Relaxed structures from a DFT study of these cases:
- the reaction GaCl3* + N2H4(g) → GaCl3(N2H4)* at a top Ga atom (originally bonded to 3 O) on bare β-Ga2O3(010)
- the reaction GaCl3(N2H4)* + 3 H* (on O) → Ga vacancy holding 3 H + GaCl3(N2H4)(g) at a top Ga atom (originally bonded to 3 O) on bare β-Ga2O3(010)
- the reaction Ga* + 3 HCl(g) + N2H4(g) → Ga vacancy holding 3 H + GaCl3(N2H4)(g) at a top Ga atom (originally bonded to 3 O) on bare β-Ga2O3(010)
- the etch reaction 1/2 Ga2O3(s) + 3 HCl(g) + N2H4(g) → GaCl3(N2H4)(g) + 1.5 H2O(g) of bulk Ga2O3 (C2/m)
- a top Ga atom (originally bonded to 3 O) carrying 3 Cl (the surface has 3 H on its O atoms) on bare β-Ga2O3(010)
- a top Ga atom (originally bonded to 3 O) carrying 3 Cl and 1 N2H4 (the surface has 3 H on its O atoms) on bare β-Ga2O3(010)

They can include metastable forms and reference structures, such as a clean host or a free molecule. Learned potentials proposed many of the starting structures, and made any amorphous part.

A slab (Cl3Ga48H7N2O72), relaxed in r2SCAN+rVV10 with the first 40 atoms held:
132
Lattice="11.595 0 0 -2.9132 11.8541 0 0 0 27.5" pbc="T T F"
O 1.456 0.069 6.014
O 7.253 0.069 6.014
O 1.499 3.641 6.036
O 7.296 3.641 6.036
O 4.134 3.983 6
O 9.931 3.983 6
O -1.263 7.878 6
O 4.535 7.878 6
O 1.372 8.219 6.035
O 7.17 8.219 6.035
O 1.416 11.791 6.014
O 7.213 11.791 6.014
Ga 1.415 1.8 6.404
Ga 7.213 1.8 6.404
Ga -0.049 4.481 6.366
Ga 5.748 4.481 6.366
Ga 2.92 7.38 6.366
Ga 8.718 7.38 6.366
Ga 1.456 10.06 6.404
Ga 7.253 10.06 6.404
Ga 4.34 0.983 7.488
Ga 10.137 0.983 7.488
Ga 3.006 4.064 7.471
Ga 8.803 4.064 7.471
Ga -0.135 7.796 7.471
Ga 5.663 7.796 7.471
Ga -1.469 10.877 7.488
Ga 4.329 10.877 7.488
O 0.099 5.854 7.574
O 5.896 5.854 7.574
O 2.772 6.006 7.574
O 8.57 6.006 7.574
O 0.068 2.008 7.723
O 5.866 2.008 7.723
O 2.818 2.07 7.684
O 8.616 2.07 7.684
O 0.053 9.79 7.684
O 5.85 9.79 7.684
O 2.803 9.852 7.722
O 8.6 9.852 7.722
O 4.182 4.1 9.033
O 4.291 0.011 9.115
O 1.538 3.89 9.124
O 7.364 3.9 9.103
O 9.976 4.115 9.062
O -1.315 7.781 9.078
O 4.461 7.772 9.063
O 1.298 7.982 9.137
O 7.081 7.97 9.142
O -1.427 11.848 9.081
O 4.399 11.814 9.127
O 7.194 11.851 9.098
Ga 7.137 1.88 9.241
Ga 0 4.948 9.204
Ga 5.81 4.918 9.179
Ga 2.832 6.931 9.196
Ga 8.654 6.944 9.2
Ga 7.326 9.949 9.199
Ga 1.581 9.963 9.241
Ga 1.32 1.9 9.265
Ga 2.981 3.987 10.494
Ga 8.784 4.044 10.542
Ga 5.609 7.817 10.547
Ga 4.309 1.044 10.649
Ga 10.096 1.047 10.606
O 2.757 2.057 10.602
O 8.577 2.088 10.601
Ga -0.157 7.839 10.591
O 8.613 9.868 10.636
Ga -1.403 10.842 10.577
O 5.91 1.929 10.68
O 2.808 5.908 10.709
O 5.844 5.917 10.721
O 0.048 5.951 10.73
O 8.616 5.988 10.747
O 0.128 9.776 10.68
O 5.931 9.753 10.727
O 2.775 9.954 10.712
Ga 4.375 10.883 10.73
O 0.134 1.849 10.757
O 4.205 3.887 11.973
O 7.32 3.844 12.053
O 10.028 3.998 12.057
O 4.45 7.829 12.129
Ga 7.469 9.982 12.111
O 7.07 11.833 12.124
O 4.225 0.042 12.223
O 1.427 3.802 12.173
Ga 5.767 4.781 12.202
O -1.343 7.936 12.216
O 1.448 8.006 12.179
O -1.427 11.725 12.205
O 7.301 0.006 12.266
Ga 6.994 1.856 12.311
Ga -0.029 4.961 12.325
Ga 2.887 6.836 12.315
Ga 1.591 10.003 12.25
Ga 1.141 1.795 12.444
Ga 8.731 6.891 12.386
O 7.148 8.02 12.358
H 3.647 10.958 13.056
Ga 2.904 3.916 13.327
Ga 8.711 4.054 13.377
Ga -1.538 10.346 13.413
Ga 5.708 7.629 13.461
Ga 0.139 7.759 13.547
O 3.068 10.172 13.477
Ga 9.936 1.059 13.638
O 2.744 2.132 13.706
O 5.792 2.125 13.681
O 8.541 2.255 13.718
O 0.08 9.644 13.713
Ga 4.316 1.129 13.751
O -0.045 1.748 13.842
O 3.109 5.676 13.755
O 5.578 5.805 13.79
O 8.501 5.786 13.803
O 0.066 5.992 13.799
O 8.362 9.995 13.767
H 4.525 5.725 13.941
H 7.331 0.727 14.675
O 5.239 8.798 14.817
H 6.381 10.686 14.82
N 6.181 11.66 15.062
Ga 3.411 9.864 15.245
N 4.737 11.789 15.247
Cl 1.984 8.056 15.41
H 5.524 8.523 15.7
Cl 1.501 11.785 15.652
H 6.645 11.815 15.955
H 7.483 0.197 16.215
Cl 4.011 9.821 17.377

A slab (Cl3Ga48H7N2O72), relaxed in r2SCAN+rVV10 with the first 40 atoms held:
132
Lattice="11.595 0 0 -2.9132 11.8541 0 0 0 27.5" pbc="T T F"
O 1.456 0.069 6.014
O 7.253 0.069 6.014
O 1.499 3.641 6.036
O 7.296 3.641 6.036
O 4.134 3.983 6
O 9.931 3.983 6
O -1.263 7.878 6
O 4.535 7.878 6
O 1.372 8.219 6.035
O 7.17 8.219 6.035
O 1.416 11.791 6.014
O 7.213 11.791 6.014
Ga 1.415 1.8 6.404
Ga 7.213 1.8 6.404
Ga -0.049 4.481 6.366
Ga 5.748 4.481 6.366
Ga 2.92 7.38 6.366
Ga 8.718 7.38 6.366
Ga 1.456 10.06 6.404
Ga 7.253 10.06 6.404
Ga 4.34 0.983 7.488
Ga 10.137 0.983 7.488
Ga 3.006 4.064 7.471
Ga 8.803 4.064 7.471
Ga -0.135 7.796 7.471
Ga 5.663 7.796 7.471
Ga -1.469 10.877 7.488
Ga 4.329 10.877 7.488
O 0.099 5.854 7.574
O 5.896 5.854 7.574
O 2.772 6.006 7.574
O 8.57 6.006 7.574
O 0.068 2.008 7.723
O 5.866 2.008 7.723
O 2.818 2.07 7.684
O 8.616 2.07 7.684
O 0.053 9.79 7.684
O 5.85 9.79 7.684
O 2.803 9.852 7.722
O 8.6 9.852 7.722
O 4.176 4.099 9.033
O 4.293 0.013 9.118
O 10.105 0.001 9.11
O 1.536 3.885 9.122
O 7.37 3.901 9.098
O 9.98 4.11 9.059
O -1.313 7.787 9.078
O 4.469 7.776 9.067
O 1.298 7.984 9.133
O 7.086 7.974 9.147
O -1.426 11.845 9.081
O 4.396 11.815 9.121
Ga 7.141 1.884 9.236
Ga 0 4.946 9.202
Ga 5.808 4.912 9.179
Ga 2.837 6.939 9.194
Ga 8.658 6.947 9.198
Ga 1.578 9.965 9.237
Ga 7.327 9.954 9.201
Ga 1.316 1.896 9.263
Ga 2.967 3.995 10.495
Ga 8.794 4.046 10.542
Ga 10.094 1.035 10.637
O 2.747 2.045 10.615
O 8.579 2.084 10.607
Ga -0.15 7.833 10.59
Ga 5.623 7.808 10.551
O 8.608 9.881 10.644
Ga -1.404 10.843 10.579
Ga 4.318 1.049 10.653
O 5.91 1.952 10.665
O 0.049 5.949 10.725
O 2.814 5.92 10.705
O 5.855 5.906 10.723
O 8.631 5.989 10.741
O 0.127 9.776 10.685
O 5.934 9.759 10.736
O 2.768 9.942 10.712
Ga 4.367 10.867 10.707
O 0.138 1.833 10.761
O 4.2 3.896 11.952
O 7.356 3.854 12.041
O 1.456 3.822 12.144
O 10.045 4.002 12.053
O 4.473 7.821 12.136
Ga 7.469 9.989 12.123
O 4.245 0.042 12.227
O 7.269 0.023 12.221
Ga 5.777 4.744 12.197
O -1.331 7.936 12.216
O 1.444 7.992 12.172
Ga 1.553 9.993 12.242
O -1.417 11.712 12.214
O 7.063 11.845 12.183
Ga 7.017 1.882 12.29
Ga -0.011 4.959 12.321
Ga 2.901 6.841 12.314
O 7.163 8.015 12.343
Ga 1.201 1.8 12.415
Ga 8.745 6.889 12.378
H 3.541 10.85 13.025
Ga 2.919 3.927 13.323
Ga 8.736 4.059 13.384
Ga -1.528 10.331 13.418
Ga 5.742 7.58 13.452
Ga 0.149 7.747 13.55
O 3.037 10.093 13.473
O 5.787 2.211 13.614
Ga 10.024 1.113 13.692
Ga 4.353 1.157 13.744
O 2.77 2.143 13.686
O 8.582 2.261 13.731
O 0.088 9.629 13.724
O 0.035 1.81 13.831
O 3.125 5.682 13.754
O 5.597 5.765 13.784
O 8.516 5.792 13.801
O 0.082 5.982 13.804
O 8.373 9.974 13.774
H 4.771 11.717 13.808
H 4.543 5.704 13.937
O 5.289 8.718 14.829
N 4.86 11.581 14.84
H 6.707 10.733 14.915
N 6.296 11.659 15.082
H 7.362 0.576 15.234
Ga 3.557 9.821 15.242
Cl 2.061 8.073 15.439
Cl 1.558 11.84 15.626
H 5.602 8.459 15.707
H 9.352 0.007 16.069
Cl 4.147 9.953 17.357

A slab (Cl3Ga48H7N2O72), relaxed in r2SCAN+rVV10 with the first 40 atoms held:
132
Lattice="11.595 0 0 -2.9132 11.8541 0 0 0 27.5" pbc="T T F"
O 1.456 0.069 6.014
O 7.253 0.069 6.014
O 1.499 3.641 6.036
O 7.296 3.641 6.036
O 4.134 3.983 6
O 9.931 3.983 6
O -1.263 7.878 6
O 4.535 7.878 6
O 1.372 8.219 6.035
O 7.17 8.219 6.035
O 1.416 11.791 6.014
O 7.213 11.791 6.014
Ga 1.415 1.8 6.404
Ga 7.213 1.8 6.404
Ga -0.049 4.481 6.366
Ga 5.748 4.481 6.366
Ga 2.92 7.38 6.366
Ga 8.718 7.38 6.366
Ga 1.456 10.06 6.404
Ga 7.253 10.06 6.404
Ga 4.34 0.983 7.488
Ga 10.137 0.983 7.488
Ga 3.006 4.064 7.471
Ga 8.803 4.064 7.471
Ga -0.135 7.796 7.471
Ga 5.663 7.796 7.471
Ga -1.469 10.877 7.488
Ga 4.329 10.877 7.488
O 0.099 5.854 7.574
O 5.896 5.854 7.574
O 2.772 6.006 7.574
O 8.57 6.006 7.574
O 0.068 2.008 7.723
O 5.866 2.008 7.723
O 2.818 2.07 7.684
O 8.616 2.07 7.684
O 0.053 9.79 7.684
O 5.85 9.79 7.684
O 2.803 9.852 7.722
O 8.6 9.852 7.722
O 4.176 4.099 9.033
O 4.293 0.013 9.118
O 10.105 0.001 9.11
O 1.536 3.885 9.122
O 7.37 3.901 9.098
O 9.98 4.109 9.059
O -1.313 7.787 9.078
O 4.469 7.776 9.067
O 1.298 7.984 9.133
O 7.086 7.974 9.147
O -1.425 11.845 9.081
O 4.396 11.815 9.12
Ga 7.141 1.884 9.236
Ga 0 4.946 9.202
Ga 5.808 4.912 9.179
Ga 2.837 6.939 9.194
Ga 8.658 6.947 9.198
Ga 1.578 9.965 9.237
Ga 7.327 9.954 9.201
Ga 1.316 1.896 9.263
Ga 2.967 3.995 10.495
Ga 8.794 4.046 10.542
Ga 10.094 1.035 10.637
O 2.748 2.045 10.615
O 8.579 2.084 10.607
Ga -0.15 7.832 10.59
Ga 5.623 7.808 10.551
O 8.608 9.881 10.644
Ga -1.404 10.843 10.579
Ga 4.318 1.049 10.653
O 5.91 1.952 10.665
O 0.05 5.948 10.725
O 2.813 5.921 10.705
O 5.855 5.906 10.723
O 8.631 5.989 10.741
O 0.128 9.776 10.685
O 5.934 9.76 10.735
O 2.768 9.942 10.711
Ga 4.367 10.867 10.707
O 0.138 1.833 10.76
O 4.2 3.897 11.952
O 7.356 3.854 12.042
O 1.456 3.822 12.144
O 10.045 4.002 12.053
O 4.473 7.821 12.135
Ga 7.469 9.989 12.123
O 4.245 0.042 12.227
O 7.269 0.023 12.221
Ga 5.778 4.745 12.197
O -1.331 7.936 12.216
O 1.444 7.992 12.172
Ga 1.553 9.993 12.242
O -1.418 11.712 12.214
O 7.064 11.845 12.183
Ga 7.018 1.882 12.29
Ga -0.011 4.958 12.321
Ga 2.901 6.842 12.314
O 7.163 8.015 12.343
Ga 1.201 1.8 12.414
Ga 8.745 6.889 12.378
H 3.541 10.85 13.024
Ga 2.919 3.927 13.324
Ga 8.736 4.059 13.384
Ga -1.528 10.331 13.418
Ga 5.742 7.581 13.452
Ga 0.149 7.747 13.549
O 3.037 10.094 13.472
O 5.787 2.21 13.615
Ga 10.024 1.113 13.693
Ga 4.353 1.157 13.744
O 2.771 2.143 13.687
O 8.582 2.262 13.73
O 0.088 9.629 13.724
O 0.035 1.81 13.831
O 3.125 5.683 13.754
O 5.597 5.766 13.784
O 8.517 5.792 13.801
O 0.082 5.982 13.804
O 8.374 9.975 13.774
H 4.77 11.717 13.808
H 4.543 5.705 13.937
O 5.289 8.72 14.829
N 4.859 11.583 14.84
H 6.705 10.733 14.916
N 6.295 11.659 15.082
H 7.362 0.579 15.232
Ga 3.555 9.825 15.243
Cl 2.061 8.074 15.439
Cl 1.56 11.838 15.625
H 5.601 8.46 15.707
H 9.351 0.008 16.069
Cl 4.147 9.955 17.357

A slab (Cl3Ga48H7N2O72), relaxed in r2SCAN+rVV10 with the first 40 atoms held:
132
Lattice="11.595 0 0 -2.9132 11.8541 0 0 0 27.5" pbc="T T F"
O 1.456 0.069 6.014
O 7.253 0.069 6.014
O 1.499 3.641 6.036
O 7.296 3.641 6.036
O 4.134 3.983 6
O 9.931 3.983 6
O -1.263 7.878 6
O 4.535 7.878 6
O 1.372 8.219 6.035
O 7.17 8.219 6.035
O 1.416 11.791 6.014
O 7.213 11.791 6.014
Ga 1.415 1.8 6.404
Ga 7.213 1.8 6.404
Ga -0.049 4.481 6.366
Ga 5.748 4.481 6.366
Ga 2.92 7.38 6.366
Ga 8.718 7.38 6.366
Ga 1.456 10.06 6.404
Ga 7.253 10.06 6.404
Ga 4.34 0.983 7.488
Ga 10.137 0.983 7.488
Ga 3.006 4.064 7.471
Ga 8.803 4.064 7.471
Ga -0.135 7.796 7.471
Ga 5.663 7.796 7.471
Ga -1.469 10.877 7.488
Ga 4.329 10.877 7.488
O 0.099 5.854 7.574
O 5.896 5.854 7.574
O 2.772 6.006 7.574
O 8.57 6.006 7.574
O 0.068 2.008 7.723
O 5.866 2.008 7.723
O 2.818 2.07 7.684
O 8.616 2.07 7.684
O 0.053 9.79 7.684
O 5.85 9.79 7.684
O 2.803 9.852 7.722
O 8.6 9.852 7.722
O 4.202 4.083 9.032
O 4.293 0.025 9.117
O 10.106 0.001 9.087
O 1.572 3.884 9.091
O 7.352 3.875 9.122
O 9.98 4.075 9.053
O -1.322 7.772 9.065
O 4.494 7.788 9.062
O 1.302 7.981 9.123
O 7.128 7.987 9.15
O -1.422 11.835 9.117
O 4.363 11.825 9.137
Ga 1.341 1.889 9.237
Ga 0.011 4.899 9.161
Ga 5.815 4.929 9.187
Ga 8.657 6.921 9.207
Ga 2.866 6.968 9.167
Ga 1.537 9.971 9.235
Ga 7.117 1.878 9.264
Ga 7.354 9.957 9.275
Ga 3.007 4.033 10.489
Ga 8.775 3.993 10.527
Ga -0.14 7.822 10.543
Ga 4.308 1.041 10.649
Ga 10.122 1.039 10.577
O 2.771 2.093 10.637
O 8.568 2.059 10.632
Ga 5.679 7.865 10.561
O 0.102 9.771 10.646
O 5.898 9.788 10.648
O 0.127 1.933 10.707
O 5.913 1.917 10.745
O 0.045 5.911 10.671
O 2.827 5.942 10.667
O 8.623 5.901 10.722
O 5.879 5.964 10.681
O 2.736 9.947 10.726
Ga 4.356 10.809 10.676
Ga -1.426 10.852 10.668
O 8.551 9.993 10.78
O 4.252 4.054 11.995
O 7.266 3.849 12.145
O 1.502 3.912 12.075
O 10.008 3.906 12.077
O -1.33 7.746 12.112
O 4.461 7.881 12.117
O 1.571 0.044 12.209
O 4.26 0.049 12.223
O 10.008 0.092 12.185
Ga -0.061 4.881 12.189
Ga 2.93 6.901 12.236
O 1.401 7.943 12.169
O 7.237 8.018 12.237
Ga 1.272 1.929 12.314
Ga 5.801 5.003 12.272
Ga 8.67 6.855 12.339
Ga 1.575 9.979 12.264
O 4.337 11.834 12.279
Ga 6.908 1.913 12.422
Ga 7.53 10.04 12.439
H 3.728 11.385 12.913
Ga 2.969 4.092 13.307
Ga 10.082 1.439 13.41
Ga 8.666 4.09 13.41
Ga -0.038 7.828 13.427
H 5.192 10.195 13.437
Ga 5.772 7.81 13.471
O 0.082 9.664 13.487
O 2.769 2.329 13.648
Ga 4.183 1.162 13.713
O 0.139 5.946 13.74
O 6.007 9.723 13.656
O 2.87 9.991 13.66
Ga -1.314 10.823 13.718
O 0.087 2.026 13.755
O 5.752 1.956 13.844
O 8.533 2.274 13.791
O 2.745 5.839 13.786
O 8.773 5.813 13.831
O 5.788 5.998 13.758
O 8.696 10.074 13.878
H 1.108 5.858 13.984
H 3.506 6.844 14.975
Ga 2.593 9.341 15.272
Cl 2.96 0.005 15.367
N 5.179 7.869 15.528
N 3.763 7.635 15.618
Cl 0.8 8.061 15.823
H 5.69 7.09 15.94
H 5.393 8.742 16.008
H 3.508 7.357 16.566
Cl 3.32 10.438 16.976

A slab (Cl3Ga48H7N2O72), relaxed in r2SCAN+rVV10 with the first 40 atoms held:
132
Lattice="11.595 0 0 -2.9132 11.8541 0 0 0 27.5" pbc="T T F"
O 1.456 0.069 6.014
O 7.253 0.069 6.014
O 1.499 3.641 6.036
O 7.296 3.641 6.036
O 4.134 3.983 6
O 9.931 3.983 6
O -1.263 7.878 6
O 4.535 7.878 6
O 1.372 8.219 6.035
O 7.17 8.219 6.035
O 1.416 11.791 6.014
O 7.213 11.791 6.014
Ga 1.415 1.8 6.404
Ga 7.213 1.8 6.404
Ga -0.049 4.481 6.366
Ga 5.748 4.481 6.366
Ga 2.92 7.38 6.366
Ga 8.718 7.38 6.366
Ga 1.456 10.06 6.404
Ga 7.253 10.06 6.404
Ga 4.34 0.983 7.488
Ga 10.137 0.983 7.488
Ga 3.006 4.064 7.471
Ga 8.803 4.064 7.471
Ga -0.135 7.796 7.471
Ga 5.663 7.796 7.471
Ga -1.469 10.877 7.488
Ga 4.329 10.877 7.488
O 0.099 5.854 7.574
O 5.896 5.854 7.574
O 2.772 6.006 7.574
O 8.57 6.006 7.574
O 0.068 2.008 7.723
O 5.866 2.008 7.723
O 2.818 2.07 7.684
O 8.616 2.07 7.684
O 0.053 9.79 7.684
O 5.85 9.79 7.684
O 2.803 9.852 7.722
O 8.6 9.852 7.722
O 4.185 4.096 9.042
O 10.005 4.059 9.016
O -1.328 7.798 9.05
O 4.296 0.015 9.112
O 10.093 0.023 9.126
O 1.561 3.873 9.106
O 7.356 3.868 9.107
O 4.477 7.797 9.062
O 1.295 7.994 9.127
O 7.105 8.004 9.122
O -1.423 11.824 9.13
O 4.351 11.804 9.132
Ga 0.015 4.908 9.173
Ga 5.814 4.912 9.18
Ga 2.853 6.956 9.183
Ga 8.647 6.958 9.164
Ga 1.531 9.97 9.197
Ga 1.335 1.878 9.255
Ga 7.142 1.865 9.266
Ga 7.332 9.986 9.256
Ga 2.981 4.023 10.509
Ga 8.821 3.98 10.485
Ga -0.161 7.809 10.539
Ga 5.673 7.858 10.537
Ga 4.324 1.045 10.641
O 2.785 2.071 10.621
O 8.598 2.068 10.608
O 8.607 5.885 10.625
O 0.044 9.796 10.643
Ga 10.11 1.01 10.688
O 5.943 1.883 10.748
O 0.052 5.934 10.664
O 5.838 5.947 10.69
O 2.837 5.959 10.701
O 5.889 9.794 10.69
O 2.693 9.939 10.74
Ga 4.31 10.795 10.679
Ga -1.473 10.928 10.736
O 0.148 1.831 10.754
O 8.533 10.014 10.766
O 1.498 3.914 12.048
O 4.229 3.985 12.003
O 10.03 4.025 12.009
O 7.264 3.851 12.109
O -1.379 7.835 12.071
O 4.448 7.943 12.136
O 7.213 7.923 12.056
Ga 1.323 9.973 12.095
O 4.317 0.015 12.217
Ga 5.777 4.899 12.211
Ga 8.704 6.81 12.206
O 1.385 7.999 12.166
O 4.417 11.83 12.241
O 1.597 0.02 12.333
O 9.934 0.012 12.306
Ga -0.014 4.977 12.27
Ga 2.887 6.936 12.279
Ga 1.201 1.926 12.396
Ga 6.924 1.885 12.449
Ga 7.508 9.971 12.367
H 5.367 11.729 12.489
Ga 8.724 4.028 13.328
Ga 2.896 4.118 13.318
Ga 5.832 7.821 13.363
Ga -0.156 7.771 13.494
O 0.222 9.629 13.625
Ga 4.154 1.191 13.681
O -0.019 2.074 13.747
O 8.529 2.246 13.682
O 2.713 2.361 13.697
O 8.558 5.788 13.723
O 0.146 5.991 13.737
Ga 10.054 1.189 13.812
O 5.699 2.037 13.79
O 3.126 5.857 13.777
O 5.631 6.005 13.775
O 8.825 10.066 13.759
H 4.6 5.932 13.95
O 6.403 9.41 13.976
Ga -1.11 10.89 13.954
O 3.162 0.091 14.872
H 8.72 6.917 14.94
Ga 7.822 9.622 15.312
N -1.131 7.787 15.394
H 2.739 0.667 15.522
N 9.02 7.731 15.523
Cl 9.656 0.049 15.662
H -0.728 6.936 15.788
H -0.835 8.598 15.943
Cl -1.847 10.619 16.417
H 8.783 7.523 16.493
Cl 6.668 8.787 17.007

A slab (Cl3Ga48H7N2O72), relaxed in r2SCAN+rVV10 with the first 40 atoms held:
132
Lattice="11.595 0 0 -2.9132 11.8541 0 0 0 27.5" pbc="T T F"
O 1.456 0.069 6.014
O 7.253 0.069 6.014
O 1.499 3.641 6.036
O 7.296 3.641 6.036
O 4.134 3.983 6
O 9.931 3.983 6
O -1.263 7.878 6
O 4.535 7.878 6
O 1.372 8.219 6.035
O 7.17 8.219 6.035
O 1.416 11.791 6.014
O 7.213 11.791 6.014
Ga 1.415 1.8 6.404
Ga 7.213 1.8 6.404
Ga -0.049 4.481 6.366
Ga 5.748 4.481 6.366
Ga 2.92 7.38 6.366
Ga 8.718 7.38 6.366
Ga 1.456 10.06 6.404
Ga 7.253 10.06 6.404
Ga 4.34 0.983 7.488
Ga 10.137 0.983 7.488
Ga 3.006 4.064 7.471
Ga 8.803 4.064 7.471
Ga -0.135 7.796 7.471
Ga 5.663 7.796 7.471
Ga -1.469 10.877 7.488
Ga 4.329 10.877 7.488
O 0.099 5.854 7.574
O 5.896 5.854 7.574
O 2.772 6.006 7.574
O 8.57 6.006 7.574
O 0.068 2.008 7.723
O 5.866 2.008 7.723
O 2.818 2.07 7.684
O 8.616 2.07 7.684
O 0.053 9.79 7.684
O 5.85 9.79 7.684
O 2.803 9.852 7.722
O 8.6 9.852 7.722
O 4.194 4.087 9.039
O 10.004 4.064 9.01
O 4.284 0.023 9.128
O 10.112 0.01 9.115
O 1.575 3.883 9.091
O 7.339 3.862 9.116
O -1.322 7.788 9.052
O 4.501 7.807 9.092
O 1.302 7.991 9.113
O -1.43 11.833 9.112
O 4.357 11.799 9.143
Ga 1.337 1.887 9.219
Ga 0.019 4.904 9.167
Ga 5.813 4.929 9.18
Ga 2.871 6.974 9.183
Ga 8.652 6.952 9.171
O 7.112 8 9.155
Ga 1.538 9.973 9.199
Ga 7.122 1.86 9.286
Ga 7.32 9.967 9.256
Ga 8.821 3.964 10.472
Ga 2.983 4.056 10.495
Ga -0.143 7.797 10.541
Ga 10.116 1.038 10.641
O 2.759 2.067 10.638
O 8.602 2.069 10.568
O 8.593 5.868 10.633
Ga 5.675 7.871 10.624
O 0.055 9.778 10.624
Ga 4.298 0.999 10.707
O 0.134 1.91 10.705
O 0.035 5.921 10.66
O 2.863 5.978 10.702
O 5.839 5.962 10.686
O 5.899 9.803 10.7
O 2.706 9.937 10.739
Ga 4.329 10.799 10.694
Ga -1.467 10.882 10.675
O 5.938 1.802 10.792
O 8.544 9.968 10.76
O 1.477 3.94 12.024
O 4.216 3.956 11.974
O 10.024 3.969 12.022
O -1.407 7.827 12.05
O 7.199 3.791 12.113
O 1.373 7.959 12.123
Ga 1.338 9.946 12.094
O 1.536 0.023 12.225
Ga 1.343 1.934 12.203
Ga 5.751 4.9 12.185
Ga 8.659 6.822 12.202
O 7.181 7.937 12.188
O 4.461 7.97 12.243
O 10.045 0.077 12.251
Ga -0.045 4.989 12.269
Ga 2.905 6.938 12.304
O 1.331 11.834 12.267
O 4.331 11.793 12.299
Ga 7.564 10.035 12.365
Ga 6.787 1.856 12.54
H 4.904 11.375 12.959
Ga 8.664 4.01 13.289
Ga 2.899 4.105 13.301
Ga -0.198 7.764 13.483
O 2.632 2.351 13.642
Ga 5.798 7.894 13.575
O 0.228 9.578 13.597
Ga 9.931 1.137 13.749
O -0.03 2.053 13.681
O 8.465 2.233 13.675
O 8.55 5.755 13.691
O 5.658 5.943 13.716
O 3.078 5.832 13.778
O 0.063 5.987 13.757
O 6.409 9.68 13.848
Ga 4.009 1.054 13.903
O 5.565 1.935 13.876
O 8.9 10.161 13.868
Ga -1.025 10.955 13.855
H 4.687 5.87 13.983
H 0.497 2 14.491
H 8.614 6.852 14.811
O 2.907 0.075 14.957
Ga 7.742 9.561 15.228
N 8.825 7.692 15.412
N -1.325 7.857 15.368
Cl 9.716 0.253 15.711
H -0.9 7.056 15.836
Cl 5.821 7.904 15.916
H -1.114 8.689 15.924
H 8.559 7.458 16.368
Cl 8.587 9.97 17.219

A slab (Cl3Ga48H7N2O72), relaxed in r2SCAN+rVV10 with the first 40 atoms held:
132
Lattice="11.595 0 0 -2.9132 11.8541 0 0 0 27.5" pbc="T T F"
O 1.456 0.069 6.014
O 7.253 0.069 6.014
O 1.499 3.641 6.036
O 7.296 3.641 6.036
O 4.134 3.983 6
O 9.931 3.983 6
O -1.263 7.878 6
O 4.535 7.878 6
O 1.372 8.219 6.035
O 7.17 8.219 6.035
O 1.416 11.791 6.014
O 7.213 11.791 6.014
Ga 1.415 1.8 6.404
Ga 7.213 1.8 6.404
Ga -0.049 4.481 6.366
Ga 5.748 4.481 6.366
Ga 2.92 7.38 6.366
Ga 8.718 7.38 6.366
Ga 1.456 10.06 6.404
Ga 7.253 10.06 6.404
Ga 4.34 0.983 7.488
Ga 10.137 0.983 7.488
Ga 3.006 4.064 7.471
Ga 8.803 4.064 7.471
Ga -0.135 7.796 7.471
Ga 5.663 7.796 7.471
Ga -1.469 10.877 7.488
Ga 4.329 10.877 7.488
O 0.099 5.854 7.574
O 5.896 5.854 7.574
O 2.772 6.006 7.574
O 8.57 6.006 7.574
O 0.068 2.008 7.723
O 5.866 2.008 7.723
O 2.818 2.07 7.684
O 8.616 2.07 7.684
O 0.053 9.79 7.684
O 5.85 9.79 7.684
O 2.803 9.852 7.722
O 8.6 9.852 7.722
O 4.18 4.092 9.046
O 10.003 4.065 9.016
O 4.298 0.014 9.112
O 10.09 0.021 9.125
O 1.557 3.874 9.105
O 7.355 3.868 9.107
O -1.326 7.795 9.055
O 4.481 7.797 9.065
O 1.295 7.995 9.126
O 7.109 8.002 9.123
O -1.421 11.829 9.126
O 4.35 11.803 9.131
Ga 0.016 4.911 9.174
Ga 5.808 4.907 9.176
Ga 2.855 6.957 9.184
Ga 8.65 6.954 9.167
Ga 1.531 9.969 9.197
Ga 1.333 1.882 9.256
Ga 7.143 1.864 9.265
Ga 7.333 9.983 9.255
Ga 2.972 4.028 10.519
Ga 8.817 3.979 10.48
Ga -0.156 7.812 10.546
Ga 5.681 7.849 10.539
Ga 4.322 1.048 10.638
O 2.784 2.074 10.621
O 8.601 2.066 10.605
O 8.611 5.887 10.638
O 0.046 9.798 10.64
Ga 10.113 1.007 10.687
O 5.941 1.885 10.745
O 0.049 5.937 10.667
O 5.846 5.941 10.685
O 2.835 5.959 10.695
O 5.886 9.786 10.69
O 2.697 9.932 10.742
Ga 4.312 10.792 10.674
Ga -1.47 10.933 10.728
O 0.146 1.833 10.755
O 8.537 10.02 10.76
O 1.5 3.909 12.047
O 4.223 3.992 12.014
O 10.036 4.025 11.999
O 7.264 3.838 12.115
O -1.377 7.85 12.087
O 4.464 7.888 12.149
O 7.229 7.945 12.058
Ga 1.328 9.978 12.092
O 4.32 0.022 12.215
Ga 5.762 4.894 12.203
Ga 8.714 6.827 12.209
O 1.381 7.993 12.169
O 4.418 11.826 12.237
O 1.598 0.029 12.322
O 9.934 0.001 12.302
Ga -0.001 4.977 12.269
Ga 2.881 6.905 12.3
Ga 1.209 1.941 12.396
Ga 6.916 1.876 12.446
Ga 7.513 9.959 12.361
H 5.368 11.726 12.483
Ga 8.749 3.987 13.308
Ga 2.906 4.151 13.353
Ga 5.816 7.827 13.377
Ga -0.13 7.778 13.502
O 0.232 9.648 13.617
Ga 4.148 1.201 13.679
O 8.537 2.22 13.686
O 2.719 2.38 13.697
O 8.508 5.758 13.738
O 0.017 5.978 13.747
Ga 10.063 1.163 13.811
O 5.705 2.025 13.797
O -0.014 2.053 13.753
O 3.015 5.875 13.785
O 5.987 5.996 13.758
O 8.828 10.073 13.763
Ga -1.107 10.902 13.934
H 6.98 5.865 13.953
O 6.403 9.417 13.977
O 3.137 0.107 14.872
H 8.893 6.904 15.008
Ga 7.824 9.654 15.314
N -0.997 7.853 15.439
H 2.698 0.702 15.493
N 9.16 7.737 15.559
Cl 9.636 0.031 15.669
H -0.55 7.051 15.882
H -0.745 8.709 15.939
Cl -1.88 10.647 16.438
H 8.917 7.559 16.533
Cl 6.704 8.686 16.955
